Computed values

HgSe in F-43m, cubic (in the HgS lattice) was studied in DFT (LDA), where its calculated energy band gap equals 0.00 eV. As measured, unstrained HgSe (F-43m) has a band gap of 0.0 eV (zero-gap material).

Within PBE0, Hf3TiO8 in P-4m2, tetragonal (under 4 GPa) is found to have a calculated energy band gap of 4.52 eV.

A free-standing 2D crystal of TiSTe (+2% in-plane biaxial strain) was studied in DFT-PBEsol, where its calculated energy band gap equals 0.00 eV.

Al4P2AsSb in P-42m, tetragonal (uniaxial [110] strain of -3.6%) was studied in B3PW91, where its calculated energy band gap equals 1.37 eV.